Mg3Lu4Al [No. 123], (001) plane strained biaxially by -1.2% / r2SCAN / a-axis lattice constant 3.603 Å / lattice parameter c 14.97 Å / calculated density 6.834 g/cc / average nearest-neighbor distance 3.144 Å / smallest first-neighbour distance of magnesium 3.186 Å / largest Mg–ligand distance in the first coordination shell 3.855 Å